Relaxed structures from a DFT study of interstitial Pt in GaAl3P4 (P-43m)

They can include metastable forms and reference structures, such as a clean host or a free molecule. Learned potentials proposed many of the starting structures, and made any amorphous part.

A periodic cell (Al18Ga6P24Pt, charge +2), relaxed in r2SCAN with forces of up to 0.11 eV/Å left:
49
Lattice="-5.4726 -5.4726 5.4726 -5.4726 5.4726 5.4726 -5.4726 0 -10.9453" pbc="T T T"
P -6.811 1.352 -6.876
Al -8.047 2.879 -5.572
Al -8.24 -2.726 -5.415
Ga -5.468 0.045 -5.435
Pt -11.108 2.091 -4.802
P -9.592 -4.084 -4.081
P -6.847 -1.348 -4.107
P -9.167 1.428 -4.094
Al -10.946 -2.721 -2.744
Al -5.503 -2.715 -2.716
Al -2.756 0.032 -2.728
Al -8.132 -0.085 -2.595
Al -11.121 2.915 -2.493
P -6.872 -4.063 -1.352
P -15.02 -1.309 -1.395
P -4.17 -1.301 -1.386
P -9.616 -1.36 -1.336
P -12.362 1.382 -1.297
P -6.852 1.42 -1.329
P -9.554 4.154 -1.327
Al -8.239 -2.715 0.03
Ga -5.511 0.023 0.028
Ga -10.916 0.055 0.04
Al -8.211 2.769 0.044
P -1.387 -1.305 1.284
P -9.593 -4.072 1.394
P -12.274 -1.3 1.397
P -6.874 -1.327 1.394
P -9.577 1.424 1.405
P -4.132 1.365 1.379
P -6.859 4.15 1.381
Al -5.522 -2.737 2.709
Al -13.683 0.039 2.743
Al -5.448 2.812 2.702
Al -10.952 -2.712 2.752
Al -8.287 -0.021 2.756
Al -2.793 0.026 2.769
P -6.869 -4.07 4.1
P -9.614 -1.354 4.145
P -4.107 -1.41 4.081
P -6.881 1.486 4.075
Ga -5.68 -0.253 5.31
Ga -5.443 -5.385 5.424
Al -8.262 -2.759 5.474
Ga -10.99 0.031 5.472
Al -8.365 2.796 5.453
P -9.617 1.395 6.828
P -6.922 -1.41 6.868
Al -8.21 0.077 8.18

A periodic cell (Al18Ga6P24Pt, charge +1, atomic moments summing to 0.6 μB), relaxed in r2SCAN with forces of up to 0.15 eV/Å left:
49
Lattice="-5.4726 -5.4726 5.4726 -5.4726 5.4726 5.4726 -5.4726 0 -10.9453" pbc="T T T"
P -6.82 -1.304 -9.593
Al -8.205 0.039 -8.208
P -9.568 -1.357 -6.844
P -6.823 1.362 -6.839
P -9.569 4.072 -6.846
Ga -10.936 0.011 -5.459
Ga -5.464 -0.003 -5.47
Al -8.167 2.727 -5.482
Al -8.217 -2.682 -5.39
P -9.572 -4.114 -4.102
P -6.826 -1.334 -4.069
P -9.527 1.362 -4.119
Pt -13.259 2.111 -2.92
Al -2.732 0.003 -2.766
Al -10.811 2.783 -2.787
Al -10.936 -2.761 -2.728
Al -8.183 0.024 -2.715
Al -5.456 2.705 -2.75
P -9.542 -1.391 -1.391
P -4.098 -1.34 -1.392
P -6.824 1.379 -1.36
P -9.541 4.125 -1.355
P -12.103 1.496 -1.083
Al -8.188 -2.747 -0.008
Ga -5.471 -0.005 -0.004
Al -8.193 2.729 -0.001
Ga -10.818 -0.106 0.089
P -9.559 -4.107 1.347
P -12.3 -1.382 1.381
P -6.851 -1.354 1.357
P -9.538 1.377 1.396
P -4.105 1.367 1.359
P -6.834 4.091 1.364
Al -5.508 -2.705 2.729
Al -13.66 0.01 2.727
Al -8.184 0.006 2.743
Al -10.928 2.745 2.734
Al -5.476 2.714 2.721
P -6.84 -4.11 4.07
P -9.546 -1.401 4.071
P -12.298 1.372 4.084
P -6.831 1.369 4.106
Al -8.208 -2.78 5.445
Ga -10.983 -0.107 5.375
Al -8.211 2.754 5.402
P -9.705 1.426 6.727
P -6.812 -1.433 6.793
Al -8.327 -0.194 8.022
Ga -10.901 0.043 10.874

A periodic cell (Al18Ga6P24Pt), relaxed in r2SCAN with forces of up to 0.11 eV/Å left:
49
Lattice="-5.4726 -5.4726 5.4726 -5.4726 5.4726 5.4726 -5.4726 0 -10.9453" pbc="T T T"
Ga -5.493 -0.009 -10.9
P -6.866 -1.337 -9.529
P -9.421 -1.376 -6.929
P -6.867 1.379 -6.767
Ga -10.893 0.266 -5.483
Al -8.207 -2.716 -5.423
Ga -5.517 0.007 -5.417
Al -8.213 2.796 -5.443
P -9.61 -4.077 -4.055
P -4.156 1.404 -4.077
P -6.87 -1.35 -4.039
P -9.566 1.458 -4.025
P -12.525 -1.432 -3.869
Al -10.996 -2.728 -2.659
Al -5.501 -2.721 -2.688
Al -8.236 0.02 -2.688
Al -2.801 0.037 -2.726
Al -13.748 0.111 -2.667
Al -10.985 2.788 -2.666
Al -5.521 2.767 -2.71
P -6.88 -4.073 -1.329
P -15.07 -1.334 -1.336
P -9.608 -1.345 -1.339
P -4.147 -1.329 -1.338
P -12.318 1.396 -1.307
P -6.884 1.404 -1.336
P -9.603 4.135 -1.311
Al -8.259 -2.712 0.025
Ga -10.953 0.021 0.042
Ga -5.543 0.008 0.022
Al -8.246 2.757 0.046
P -12.339 -1.322 1.407
P -6.904 -1.347 1.385
P -9.599 1.389 1.424
P -4.204 1.371 1.398
P -6.888 4.153 1.39
Al -5.504 -2.713 2.694
Al -2.736 0.107 2.721
Al -13.715 0.028 2.782
Al -8.225 0.016 2.796
Al -5.508 2.812 2.75
P -6.892 -4.14 4.144
P -9.636 -1.343 4.127
P -6.895 1.48 4.114
Pt -5.931 -2.036 5.107
Al -8.351 -2.731 5.526
Ga -10.99 0.023 5.489
Al -8.254 2.806 5.516
P -9.617 1.394 6.838

A periodic cell (Al18Ga6P24Pt), relaxed in r2SCAN with forces of up to 0.23 eV/Å left:
49
Lattice="-5.4726 -5.4726 5.4726 -5.4726 5.4726 5.4726 -5.4726 0 -10.9453" pbc="T T T"
P -9.429 -1.381 -6.948
P -6.851 1.345 -6.834
Al -8.207 -2.755 -5.474
Ga -5.506 -0.042 -5.48
Al -8.219 2.72 -5.487
P -9.605 -4.131 -4.106
P -6.859 -1.396 -4.092
P -9.577 1.37 -4.088
P -4.148 1.351 -4.129
P -12.449 -1.391 -3.954
Al -2.808 -0.036 -2.787
Al -5.509 2.711 -2.752
Al -10.976 -2.753 -2.717
Al -8.228 -0.031 -2.738
Al -10.977 2.713 -2.722
P -9.591 -1.39 -1.375
P -4.14 -1.397 -1.381
P -12.324 1.342 -1.35
P -6.873 1.348 -1.384
P -9.599 4.073 -1.369
Al -8.241 -2.762 -0.015
Ga -10.957 -0.032 -0.001
Ga -5.517 -0.034 -0.026
Al -8.238 2.7 -0.007
P -6.887 -1.387 1.34
P -12.339 -1.39 1.359
P -9.596 1.339 1.372
P -4.168 1.338 1.353
P -6.879 4.08 1.351
Al -5.495 -2.751 2.657
Al -13.708 -0.03 2.733
Al -8.229 -0.033 2.74
Al -2.719 0.053 2.673
Al -10.972 2.697 2.736
Al -5.505 2.731 2.72
P -6.906 -4.23 4.083
P -9.626 -1.391 4.081
P -12.349 1.343 4.097
P -6.886 1.386 4.084
P -4.124 4.071 4.094
Pt -5.851 -2.289 5.092
Ga -10.989 -0.033 5.45
Al -8.314 -2.759 5.475
Ga -5.48 0.112 5.461
Al -8.247 2.73 5.471
Ga -5.497 5.395 5.47
P -9.62 1.339 6.808
P -6.866 4.067 6.847
Al -8.285 0.05 8.247

A periodic cell (Al18Ga6P24Pt, charge +2), relaxed in r2SCAN:
49
Lattice="-5.4726 -5.4726 5.4726 -5.4726 5.4726 5.4726 -5.4726 0 -10.9453" pbc="T T T"
P -6.886 -1.403 -9.497
P -6.921 1.356 -6.754
Al -8.485 -2.717 -5.479
Ga -5.482 -0.036 -5.479
Ga -10.984 0.028 -5.422
Al -8.283 2.785 -5.44
P -9.818 -4.115 -4.074
P -6.846 -1.507 -4.103
P -9.593 1.367 -4.041
Al -2.705 0.03 -2.788
Al -11.106 -2.736 -2.692
Al -8.196 -0.033 -2.74
Al -10.971 2.723 -2.66
P -6.771 1.355 -1.457
P -9.565 -1.436 -1.446
P -4.005 -1.328 -1.357
P -9.592 4.044 -1.306
P -12.371 1.369 -1.226
Al -8.184 -2.754 -0.079
Al -8.054 2.75 -0.059
Ga -10.66 -0.023 -0.019
Ga -5.431 0.011 -0.032
Ga -0.134 -0.048 0.002
P -9.566 -4.104 1.307
P -6.799 -1.407 1.283
P -9.31 1.371 1.347
P -6.784 4.147 1.323
P -12.319 -1.253 1.374
Pt -12.325 1.364 1.368
P -4.104 1.377 1.365
Al -5.497 -2.757 2.708
Al -10.876 -2.691 2.705
Al -8.069 -0.05 2.736
Al -10.677 2.749 2.736
Al -5.472 2.74 2.722
Al -13.914 -0.023 2.761
Al -2.782 0.01 2.764
P -12.264 1.36 3.956
P -6.867 -4.09 4.092
P -9.501 -1.369 4.06
P -4.21 -1.324 4.086
P -6.819 1.385 4.118
P -4.178 4.104 4.143
Ga -10.856 -0.031 5.411
Al -8.21 -2.733 5.483
Al -8.187 2.723 5.497
P -9.572 1.374 6.838
P -6.906 -1.326 6.885
Al -8.287 -0.02 8.278

A periodic cell (Al36Ga12P48Pt, charge +2), relaxed in r2SCAN with forces of up to 0.12 eV/Å left:
97
Lattice="5.4726 10.9453 5.4726 5.4726 5.4726 -10.9453 -5.4726 10.9453 -5.4726" pbc="T T T"
P 1.369 17.774 -15.035
Al -0.004 13.669 -13.665
Al 2.734 16.399 -13.671
P 4.094 12.324 -12.319
P 1.368 15.034 -12.312
P 4.079 23.244 -12.237
Ga -0.006 16.4 -10.957
Al 2.751 19.141 -10.952
Ga 5.457 5.471 -10.922
Ga -0.004 10.942 -10.94
Al 2.724 13.672 -10.933
Ga 5.471 16.43 -10.917
P 4.087 9.571 -9.559
P 1.362 12.311 -9.571
P -1.376 15.03 -9.583
P 4.085 15.059 -9.58
P 1.374 17.769 -9.604
P 6.838 17.8 -9.567
P 4.105 20.526 -9.598
P 6.861 23.26 -9.546
P 6.555 12.138 -9.403
Al 0.025 19.148 -8.271
Al -0.006 8.205 -8.196
Al 5.456 8.185 -8.216
Al 2.715 10.948 -8.2
Al -0.011 13.67 -8.208
Al 2.722 16.417 -8.204
Al 8.186 16.48 -8.159
Al 5.471 19.166 -8.203
Al 2.753 21.893 -8.224
Al 8.211 21.868 -8.193
Al 5.365 13.731 -8.127
P -1.379 12.294 -6.851
P 4.096 17.791 -6.857
P 1.394 20.486 -6.878
P 4.096 6.832 -6.836
P 1.362 9.573 -6.838
P 6.791 9.554 -6.81
P 4.046 12.31 -6.793
P 1.352 15.048 -6.844
P 6.823 15.067 -6.812
P 9.576 17.81 -6.805
P 6.835 20.519 -6.83
P 4.095 23.248 -6.839
Ga -0.005 5.471 -5.467
Al 2.732 8.207 -5.482
Ga -0.008 10.935 -5.475
Ga 5.455 10.97 -5.457
Al -2.741 13.638 -5.478
Ga 0.004 16.42 -5.47
Ga 5.452 16.444 -5.453
Al 2.757 19.147 -5.471
Al 8.185 19.154 -5.454
Al -2.713 8.196 -5.441
Al 2.701 13.702 -5.447
Al 8.184 13.709 -5.416
P 1.372 6.841 -4.109
P -1.359 9.576 -4.088
P 4.099 9.572 -4.11
P 1.357 12.304 -4.108
P 6.827 12.314 -4.084
P -1.34 14.992 -4.134
P 4.096 15.056 -4.103
P 9.577 15.052 -4.074
P 1.387 17.772 -4.109
P 6.832 17.788 -4.084
P 4.105 20.513 -4.102
Al 2.73 5.462 -2.771
Al 2.731 10.948 -2.768
Al 0.008 8.193 -2.747
Al 0.008 13.649 -2.728
Al 5.466 13.704 -2.739
Al -2.674 16.247 -2.703
Al 2.752 16.414 -2.724
Al 8.197 16.414 -2.723
Al 0.106 19.164 -2.741
Al 2.735 21.857 -2.735
P 1.394 4.072 -1.392
P 4.143 6.821 -1.43
P 1.353 9.597 -1.373
P -1.367 12.301 -1.368
P 4.083 12.322 -1.392
P 1.383 15.029 -1.381
P 6.831 15.046 -1.356
P 4.101 17.787 -1.359
P 1.38 20.517 -1.314
Al 2.937 8.374 -0.213
Ga -0.056 5.378 -0.096
Ga 5.562 11.004 -0.147
Al 2.744 13.683 0.016
Al 8.203 13.67 -0.009
Ga 0.088 16.383 0.035
P 4.195 9.7 1.45
P 6.83 12.284 1.374
P 4.107 15.046 1.375
Pt 2.968 7.743 2.116
Al 5.459 13.666 2.731

A periodic cell (Al36Ga12P48Pt), relaxed in r2SCAN:
97
Lattice="5.4726 10.9453 5.4726 5.4726 5.4726 -10.9453 -5.4726 10.9453 -5.4726" pbc="T T T"
Al 0.008 13.692 -13.679
P 1.367 15.068 -12.313
Al 2.736 13.693 -10.953
Al 2.736 8.219 -10.94
Ga 0.005 10.96 -10.947
Ga -0.004 16.423 -10.943
Al 2.741 19.16 -10.95
P 4.106 9.589 -9.58
P 1.374 12.328 -9.578
P 4.106 15.036 -9.56
P -1.371 15.053 -9.576
P 1.369 17.797 -9.587
P 4.106 20.533 -9.58
Al 2.738 5.484 -8.205
Al 0.003 8.216 -8.21
Al 5.475 8.218 -8.211
Al 2.734 10.946 -8.213
Al -2.731 10.956 -8.208
Al -0.005 13.684 -8.21
Al 5.478 13.673 -8.199
Al 2.746 16.434 -8.225
Al 5.473 19.167 -8.209
Al 2.742 21.894 -8.208
P 1.383 15.057 -6.867
P 4.109 6.851 -6.843
P 1.371 9.581 -6.844
P 6.772 9.655 -6.775
P -1.369 12.324 -6.838
P 4.082 12.335 -6.843
P 6.841 15.05 -6.84
P 4.105 17.799 -6.848
P 1.371 20.531 -6.843
P 6.844 20.532 -6.842
P 4.103 23.273 -6.845
Al 2.736 2.743 -5.471
Ga -0.001 5.487 -5.469
Al -2.733 8.219 -5.466
Al 2.736 8.212 -5.478
Ga 0.002 10.951 -5.477
Al -2.736 13.691 -5.472
Al 2.723 13.698 -5.465
Al 8.201 13.672 -5.475
Ga 5.473 16.425 -5.474
Ga 0.074 16.492 -5.546
Al 2.753 19.176 -5.476
Ga 5.404 11.016 -5.404
P -4.18 12.259 -4.18
P -1.297 15.134 -4.18
P 1.368 6.855 -4.1
P -1.367 9.595 -4.107
P 4.081 9.586 -4.092
P 1.36 12.324 -4.105
P 6.84 12.335 -4.08
P 9.557 15.038 -4.1
P 4.103 15.058 -4.104
P 1.395 17.808 -4.107
P 6.843 17.793 -4.104
P 4.113 20.538 -4.104
Al 5.481 8.226 -2.751
Al 0.006 2.747 -2.737
Al -2.735 5.482 -2.736
Al 2.733 5.473 -2.739
Al -0.007 8.221 -2.739
Al -2.734 10.961 -2.735
Al 2.723 10.962 -2.728
Pt -2.715 13.671 -2.736
Al -0.003 13.689 -2.734
Al 5.471 13.703 -2.722
Al -2.734 16.416 -2.738
Al 2.739 16.421 -2.731
Al -0.002 19.145 -2.746
P 1.367 4.116 -1.367
P -1.371 6.852 -1.372
P 4.104 6.863 -1.393
P 1.387 9.563 -1.369
P 4.099 12.327 -1.369
P 1.366 15.06 -1.368
P 6.843 15.065 -1.361
P -1.372 17.789 -1.373
P 4.101 17.801 -1.371
P 1.374 20.511 -1.389
P -1.288 12.251 -1.288
Ga 0 5.482 -0.001
Al 2.747 8.2 0.004
Ga 5.472 10.953 -0.001
Al 2.737 13.695 -0.001
Ga 0 16.427 0
Ga 0.078 10.876 0.077
P 1.372 6.844 1.371
P 4.106 9.577 1.367
P 1.39 12.327 1.388
P 6.842 12.32 1.37
P 4.105 15.06 1.37
P 1.37 17.796 1.369
Al 2.74 10.939 2.738
P 4.088 12.328 4.087
Ga 5.405 10.881 5.404

A periodic cell (Al36Ga12P48Pt, charge -1, atomic moments summing to 0.5 μB), relaxed in r2SCAN:
97
Lattice="5.4726 10.9453 5.4726 5.4726 5.4726 -10.9453 -5.4726 10.9453 -5.4726" pbc="T T T"
Al 0.008 13.702 -13.677
P 1.377 15.073 -12.318
P 4.199 17.712 -12.217
Ga 0.008 16.446 -10.957
Al 2.738 19.179 -10.99
Al 2.747 8.226 -10.936
Ga 0.014 10.972 -10.945
Al 2.741 13.704 -10.946
P 4.111 9.589 -9.564
P 1.38 12.335 -9.573
P -1.356 15.071 -9.582
P 1.381 17.817 -9.597
P 4.098 20.54 -9.581
P 4.113 15.035 -9.548
Al 2.747 5.491 -8.204
Al 0.003 8.231 -8.201
Al 5.523 8.23 -8.207
Al -2.731 10.964 -8.197
Al 2.74 10.955 -8.2
Al 0.003 13.698 -8.206
Al 5.481 13.666 -8.192
Al 2.757 16.449 -8.235
Al 5.475 19.181 -8.212
Al 2.738 21.908 -8.21
P 4.111 6.874 -6.851
P 1.404 15.076 -6.885
P 1.364 9.598 -6.827
P -1.376 12.348 -6.834
P 4.067 12.357 -6.828
P 6.837 15.058 -6.837
P 4.111 17.813 -6.846
P 1.371 20.545 -6.843
P 6.851 20.542 -6.839
P 4.106 23.282 -6.842
P 6.738 9.691 -6.737
Ga 0.096 16.511 -5.567
Al 2.742 2.758 -5.468
Ga 0.001 5.499 -5.458
Al -2.732 8.23 -5.464
Al 2.74 8.225 -5.47
Ga -0.012 10.974 -5.463
Al 2.712 13.714 -5.46
Al 8.19 13.666 -5.478
Ga 5.477 16.438 -5.47
Al 2.761 19.195 -5.475
Ga 5.379 11.037 -5.377
Al -2.734 13.704 -5.423
P -4.196 12.235 -4.197
P -1.263 15.167 -4.209
P 1.373 6.863 -4.093
P -1.372 9.6 -4.094
P 4.06 9.604 -4.069
P 1.35 12.344 -4.09
P 6.828 12.357 -4.062
P 9.542 15.026 -4.102
P 4.103 15.073 -4.102
P 1.41 17.83 -4.117
P 6.846 17.809 -4.094
P 4.119 20.556 -4.1
Al 5.484 8.241 -2.76
Al -0.006 19.139 -2.755
Al 0.007 2.754 -2.726
Al -2.732 5.496 -2.731
Al 2.744 5.483 -2.732
Al -0.001 8.23 -2.731
Al -2.734 10.995 -2.733
Al 2.71 10.976 -2.714
Pt -2.726 13.679 -2.735
Al -0.046 13.706 -2.734
Al 5.469 13.722 -2.712
Al -2.736 16.363 -2.737
Al 2.735 16.435 -2.734
P 1.38 4.117 -1.362
P -1.364 6.858 -1.362
P 4.116 6.885 -1.406
P 1.396 9.563 -1.359
P 4.099 12.34 -1.361
P 1.363 15.067 -1.374
P 6.845 15.083 -1.353
P -1.383 17.784 -1.384
P 4.102 17.808 -1.366
P 1.371 20.499 -1.403
Ga 0.008 5.478 0.008
Al 2.751 8.194 0.01
Ga 5.475 10.964 0.006
Al 2.732 13.708 0.002
Ga -0.006 16.433 -0.005
Ga 0.082 10.873 0.083
P 1.38 6.833 1.381
P 4.107 9.586 1.364
P 1.392 12.338 1.392
P 6.85 12.335 1.375
P 4.104 15.069 1.377
P 1.37 17.804 1.369
Al 2.737 10.945 2.738
P 4.086 12.327 4.087
Ga 5.401 10.864 5.401

A periodic cell (Al36Ga12P48Pt, charge +1, atomic moments summing to 0.6 μB), relaxed in r2SCAN:
97
Lattice="5.4726 10.9453 5.4726 5.4726 5.4726 -10.9453 -5.4726 10.9453 -5.4726" pbc="T T T"
Al 2.733 16.432 -13.658
P 1.427 14.965 -12.321
Pt 0.28 18.464 -11.496
Al 2.783 13.616 -10.94
Al 2.838 19.159 -10.924
Ga 0.155 16.149 -10.782
P 4.074 9.595 -9.594
P 1.374 12.306 -9.574
P 6.853 12.284 -9.557
P 4.136 15.015 -9.595
P 4.13 20.551 -9.557
P -1.402 15.006 -9.533
P 1.452 17.834 -9.456
Al 5.561 8.277 -8.376
Al 2.725 10.951 -8.184
Al 0.013 13.65 -8.187
Al 5.495 13.667 -8.198
Al 2.802 16.337 -8.193
Al 5.478 19.145 -8.205
Al 2.731 21.889 -8.196
Al 5.477 24.59 -8.214
P 3.806 6.976 -7.01
P -1.377 12.305 -6.856
P 4.093 17.778 -6.855
P 1.315 9.622 -6.837
P 6.848 9.637 -6.802
P 4.094 12.331 -6.84
P 1.372 15.04 -6.84
P 6.844 15.048 -6.836
P 1.368 20.538 -6.817
P 6.844 20.519 -6.848
P 4.108 23.252 -6.838
Ga -0.007 5.485 -5.472
Al -2.725 8.211 -5.465
Ga -0.035 10.969 -5.452
Al -2.716 13.682 -5.51
Al 2.733 13.681 -5.455
Al 8.214 13.667 -5.487
Ga 0.01 16.418 -5.475
Ga 5.457 16.414 -5.483
Al 2.732 19.142 -5.474
Al 8.199 19.138 -5.489
Ga 5.478 21.877 -5.47
Al 2.728 24.601 -5.482
Al 2.641 8.285 -5.439
Ga 5.456 11.009 -5.437
P -4.065 12.293 -4.161
P 1.359 6.844 -4.09
P -1.38 9.588 -4.087
P 4.097 9.592 -4.091
P 1.372 12.308 -4.096
P 6.854 12.338 -4.078
P -1.347 15.021 -4.121
P 9.609 15.022 -4.132
P 4.103 15.051 -4.101
P 1.373 17.778 -4.103
P 6.817 17.787 -4.123
P 4.104 20.51 -4.114
Al 8.149 16.33 -2.844
Al -2.674 16.401 -2.762
Al 0.005 2.735 -2.735
Al 2.733 5.496 -2.717
Al -0.004 8.218 -2.732
Al 5.459 8.239 -2.683
Al 2.73 10.948 -2.714
Al 0.027 13.681 -2.734
Al 5.462 13.685 -2.725
Al 2.74 16.415 -2.732
Al 0.009 19.148 -2.742
Al 5.465 19.154 -2.733
Al 2.738 21.875 -2.747
P 1.372 4.106 -1.371
P -1.345 6.817 -1.385
P 4.099 6.848 -1.351
P 1.371 9.565 -1.358
P -1.339 12.313 -1.371
P 4.1 12.317 -1.363
P 6.838 15.049 -1.358
P 1.377 15.05 -1.364
P -1.359 17.778 -1.377
P 4.101 17.793 -1.372
P 1.383 20.506 -1.378
Ga 0.015 5.472 -0.01
Al 2.736 8.207 0.022
Ga 0.024 10.943 0.007
Ga 5.467 10.953 0.014
Al 2.742 13.682 0.004
Ga 0.02 16.425 -0.002
Ga 0.01 21.88 -0.037
P 4.107 9.575 1.377
P 1.378 12.317 1.375
P 6.842 12.313 1.378
P 4.116 15.043 1.364
P 1.389 17.781 1.37
Al 2.737 10.937 2.739
Al 2.749 16.4 2.73
P 4.104 12.313 4.096

A periodic cell (Al36Ga12P48Pt), relaxed in r2SCAN:
97
Lattice="5.4726 10.9453 5.4726 5.4726 5.4726 -10.9453 -5.4726 10.9453 -5.4726" pbc="T T T"
P 1.361 17.818 -15.032
Al 2.727 10.961 -13.673
Al -0.009 13.706 -13.669
Al 2.721 16.435 -13.669
P 4.098 12.325 -12.309
P 1.355 15.072 -12.3
P 4.095 17.817 -12.32
P 4.088 23.285 -12.299
Ga 5.463 5.504 -10.926
Al 2.727 8.227 -10.927
Al 2.735 13.702 -10.948
Ga -0.012 16.445 -10.937
Al 2.74 19.156 -10.925
Ga 5.461 21.907 -10.934
P 4.1 9.601 -9.576
P 1.325 12.308 -9.603
P 6.829 12.33 -9.569
P -1.373 15.075 -9.573
P 4.151 15.12 -9.649
P 1.362 17.801 -9.562
P 4.099 20.534 -9.561
P 6.827 23.277 -9.561
Al 2.725 5.494 -8.195
Al -0.003 8.232 -8.189
Al 5.458 8.234 -8.195
Al -2.745 10.967 -8.19
Al 2.743 10.964 -8.19
Al 8.182 10.97 -8.18
Al -0.012 13.72 -8.18
Al 5.461 13.687 -8.195
Al 2.715 16.43 -8.185
Al 8.201 16.433 -8.184
Al -0.003 19.155 -8.181
Al 5.463 19.161 -8.196
Al 2.74 21.898 -8.184
Pt 2.778 13.806 -8.011
P 4.087 6.869 -6.832
P 1.36 9.608 -6.828
P 6.85 9.573 -6.82
P 4.181 12.233 -6.756
P -1.374 12.331 -6.828
P 6.822 15.064 -6.831
P 4.091 17.799 -6.832
P 9.567 17.815 -6.831
P 1.364 20.532 -6.827
P 6.835 20.53 -6.838
P 4.088 23.288 -6.833
P 1.234 15.168 -6.738
Al 2.726 2.76 -5.452
Ga -0.003 5.5 -5.459
Al -2.75 8.226 -5.456
Al 2.724 8.234 -5.462
Ga -0.015 10.961 -5.456
Al -2.746 13.7 -5.468
Al 8.198 13.707 -5.459
Ga 5.464 16.437 -5.46
Al 2.726 19.163 -5.458
Ga 5.426 21.871 -5.494
Ga 5.544 10.887 -5.37
Al 2.722 13.704 -5.448
Ga -0.099 16.529 -5.36
P 1.364 6.867 -4.087
P -1.386 9.595 -4.089
P 4.095 9.573 -4.067
P 1.356 12.332 -4.097
P 6.857 12.339 -4.063
P -1.408 15.069 -4.072
P 4.098 15.071 -4.092
P 9.566 15.074 -4.09
P 1.364 17.829 -4.055
P 6.829 17.809 -4.088
P 4.085 20.531 -4.085
Al -0.002 2.753 -2.727
Al 2.728 5.484 -2.727
Al -0.014 8.228 -2.725
Al 2.733 10.971 -2.733
Al -0.002 13.71 -2.735
Al 5.464 13.706 -2.72
Al 2.734 16.431 -2.717
Al -0.012 19.193 -2.701
P 1.366 4.116 -1.367
P 4.064 6.879 -1.353
P 1.365 9.602 -1.374
P 4.095 12.338 -1.361
P 1.362 15.068 -1.356
P 6.835 15.071 -1.354
P 4.093 17.812 -1.356
P 1.36 20.553 -1.342
Ga 0.002 5.485 0.001
Al 2.711 8.245 0.021
Ga 0.055 11.03 -0.041
Ga 5.463 10.961 0.009
Al 2.743 13.713 0.012
P 4.093 9.601 1.388
P 1.386 12.349 1.387
P 6.833 12.326 1.378
P 4.106 15.074 1.382

A periodic cell (Al18Ga6P24Pt), relaxed in r2SCAN with forces of up to 0.15 eV/Å left:
49
Lattice="-5.4726 -5.4726 5.4726 -5.4726 5.4726 5.4726 -5.4726 0 -10.9453" pbc="T T T"
P -6.83 1.385 -6.881
P -9.523 -1.342 -6.827
Al -8.166 -2.708 -5.473
Ga -10.879 0.019 -5.464
Ga -5.463 0.026 -5.502
Al -8.172 2.76 -5.501
P -9.539 -4.068 -4.113
P -12.278 -1.324 -4.114
P -6.811 -1.338 -4.119
P -9.53 1.409 -4.112
P -12.248 4.126 -4.105
Al -10.927 -2.718 -2.762
Al -8.186 0.015 -2.764
Al -2.676 0.113 -2.78
Al -13.613 0.044 -2.717
Al -10.891 2.77 -2.739
P -3.941 -1.39 -1.552
P -6.807 -4.073 -1.388
P -15.005 -1.321 -1.375
P -9.553 -1.35 -1.41
P -12.26 1.416 -1.368
P -6.852 1.45 -1.433
P -9.544 4.146 -1.379
Al -8.204 -2.706 -0.025
Ga -16.365 0.022 0.011
Ga -10.907 0.009 -0.033
Ga -5.489 0.236 -0.01
Al -8.198 2.785 -0.003
Pt -5.01 -2.074 0.428
P -9.574 -4.07 1.321
P -12.289 -1.336 1.335
P -9.563 1.39 1.324
P -4.055 1.476 1.373
P -6.829 4.143 1.361
P -6.989 -1.356 1.472
Al -10.905 -2.685 2.688
Al -13.648 0.03 2.719
Al -2.734 0.011 2.695
Al -10.91 2.755 2.688
Al -5.44 2.814 2.734
Al -5.457 -2.717 2.824
Al -8.209 0.121 2.773
P -6.808 -4.088 4.142
P -9.549 -1.33 4.072
P -6.742 1.384 4.095
Al -8.07 2.749 5.442
Al -8.171 -2.664 5.451
Ga -10.927 -0.007 5.45
P -9.533 1.329 6.836

A periodic cell (Al18Ga6P24Pt, charge +1, atomic moments summing to 0.6 μB), relaxed in r2SCAN with forces of up to 0.27 eV/Å left:
49
Lattice="-5.4726 -5.4726 5.4726 -5.4726 5.4726 5.4726 -5.4726 0 -10.9453" pbc="T T T"
P -6.868 1.358 -6.904
Ga -5.606 -0.1 -5.592
Al -8.216 -2.78 -5.514
Al -8.232 2.707 -5.523
P -3.973 1.083 -4.36
P -9.577 1.346 -4.154
P -9.59 -4.119 -4.142
P -12.275 -1.386 -4.128
P -6.869 -1.419 -4.126
Al -10.936 -2.76 -2.77
Al -2.692 -0.086 -2.764
Al -8.23 -0.019 -2.793
Al -10.953 2.69 -2.787
Al -5.646 2.844 -2.676
P -9.59 -1.373 -1.416
P -4.093 -1.406 -1.406
P -12.316 1.341 -1.406
P -6.863 1.333 -1.399
P -9.591 4.061 -1.423
Al -8.188 -2.72 -0.126
Ga -5.412 0.022 -0.076
Ga -10.953 -0.02 -0.038
Al -8.229 2.715 -0.035
P -12.368 -1.362 1.313
P -6.764 -1.389 1.313
P -9.578 1.342 1.319
P -4.067 1.342 1.32
P -6.815 4.03 1.333
Pt -8.777 -2.621 2.412
Al -5.416 -2.766 2.702
Al -13.728 -0.006 2.698
Al -8.18 0.036 2.687
Al -2.728 -0.042 2.679
Al -10.92 2.717 2.681
Al -5.421 2.699 2.694
P -12.308 1.352 4.023
P -6.81 -4.135 4.058
P -4.077 -1.393 4.068
P -6.794 1.354 4.057
P -9.49 -1.259 4.224
Ga -5.454 -0.034 5.427
Al -8.186 2.699 5.422
Ga -5.452 5.423 5.441
Al -8.152 -2.762 5.472
Ga -11.044 0.046 5.495
P -9.55 1.337 6.796
P -6.833 4.066 6.796
Al -8.19 -0.033 8.166
P -9.56 -1.388 9.525
